First-principles data

* 4H-carborundum (space group P63mc), phosphorus dopant on a silicon site adjacent to a magnesium dopant on a silicon site, 4H polytype, charge +1, spin 1, on the quasi-cubic site of Si and the quasi-cubic site of Si, about C1 symmetry, nucleus: Si with 4 C at 1.85 to 1.89 Å, 3.77 Å from the atom with the most spin: r²SCAN on HSE06 geometries (remark: the isotropic part lacks core polarization) isotropic ²⁹Si hyperfine coupling a 13.2 MHz, axial ²⁹Si hyperfine coupling b (A∥ = a + 2b) 0.33 MHz
* c-elemental silicon, lithium in an interstitial position adjacent to a silicon vacancy, charge +1, spin 1, about C3v symmetry, nucleus: Si with 4 Si at 2.36 Å, 5.82 Å from the atom with the most spin, mean of 3 alike: PBEsol on HSE06 geometries (remark: the isotropic part lacks core polarization) isotropic ²⁹Si hyperfine coupling a -3.82 MHz, axial ²⁹Si hyperfine coupling b (A∥ = a + 2b) -0.71 MHz